Computed values

Within r²SCAN+rVV10, a 2-atom Mo cluster on bare GaAs(110) (lowest form found, including any reaction with the surface) (remark: an atom lies within the surface; it reacts with the surface, and a lower structure may well be missing) is found to have an adhesion energy against the free cluster frozen in this shape (positive if bound) of 5.22 eV.